Calculated properties

[MACE-MPA-0 (machine-learned potential)] Pb2Ti2O5 (Pmmm, No. 47): lowest optical phonon at the zone centre (negative if imaginary) = -105.0 cm⁻¹
[r2SCAN] Mg4GaSn5 (P4/mmm): volume = 23.4 Å³ per atom
[r2SCAN] ordered Zr3Ge0.5Si0.5 (P-6m2, No. 187): volume = 20.2 Å³ per atom
[HLE16] RbIBr6 (R-3m, No. 166) (remark: doubtful): mean electronic relative permittivity = 12.52, long-wavelength refractive index (mean over directions) = 3.539
[WC] Ni2Fe (P2/m, No. 10), +5.4% shear deformation between [010] and [001]: calculated band gap = 0.00 eV
[PBEsol] MnCu3Zn4 (P4/mmm): density = 8.463 g/cm³, mean distance to the nearest neighbour = 2.556 Å, lattice constant a = 2.699 Å, lattice constant c = 13.65 Å, mean distance from the Cu site to its 12 nearest neighbours = 2.601 Å
[r2SCAN+D3(BJ)] N (nitrogen) (C2221, No. 20), at p = 2 GPa: volume = 15.7 Å³ per atom
[PBEsol] RuAsSe (P21/c, No. 14): mean electron effective mass = 1.58 electron masses
[PBEsol] TiFe4Ir (F-43m), +2.4% uniaxial strain along [001]: density of states within about 0.2 eV of the Fermi level = 1.206 states/eV per atom, spin polarisation near the Fermi level = -14.90 %, largest spin moment on one atom = 1.722 μB, orbital moment of the most magnetic element = 0.085 μB, energy relative to the unstrained cell = 4.480 meV/atom, uniaxial stress, positive in tension = 5.141 GPa
[PBEsol] MoFeGa (I4mm, No. 107) (remark: doubtful): formation energy = -0.12 eV per atom
[r2SCAN] CuCoSb2O7 (C2, No. 5), at p = 8 GPa: density = 6.384 g/cm³, mean distance to the nearest neighbour = 1.914 Å, mean distance from the Sb site to its 4 nearest neighbours = 1.951 Å
[revPBE0] Hf3Si3N8 (C2, No. 5): calculated smallest direct gap = 3.720 eV